Simulation summary

[PBEsol] K2AgSb (Cmcm) (remark: without LO-TO splitting): top optical phonon = 197 cm-1